Computed values

tetragonal Au1 Bi2 La1 [P4/nmm, tetragonal] / r2SCAN+rVV10 / shortest Au–Bi bond length: 2.96 Å / nearest-neighbour spacing d(Bi–Bi): 3.30 Å / shortest La–Au bond length: 3.35 Å
tetragonal Ga4 Sc2 Zr1 [I4/mmm, tetragonal] / r²SCAN / formation energy from the elements: -0.59 eV per atom